Within LDA, Y4NbN5 (I4, no. 79) is found to have a density of electronic states g(E) within roughly 0.2 eV on either side of the Fermi level of 0.284 states/eV per atom.
Within rMS-RPBEl, LaNiBi(110) surface (F-43m, no. 216) (9.4-Å-thick slab) is found to have a conduction band minimum below the vacuum level of 2.69 eV.
Within r2SCAN, Mg3Zn18S9P2Te10 (Cm, no. 8) (pair in the far arrangement) (remark: doubtful: the k-mesh, or the interpolation on it, may be too coarse) is found to have an energy change ΔE on forming the pair from isolated defects of -0.015 eV.
SRO (C2221, no. 20) was studied in r2SCAN, where its cell parameter a equals 5.589 angstrom, its b equals 9.606 angstrom and its lattice constant c equals 9.354 angstrom.